Simulation summary

acetic acid adsorbed on hydroxylated anatase TiO2(001), with 4.7 terminal OH per nm², not dissociated, surface concentration 0.78E14 cm-2 by RPBE-D3//r2SCAN+rVV10 (remark: not checked against measurements; the real surface's reconstruction is left out) → binding energy to the surface (negative if bound) -0.69 eV